Calculated properties

PdF2 in P-31m; DFT (r2SCAN); theoretical E$_{gap}$: 1.51 eV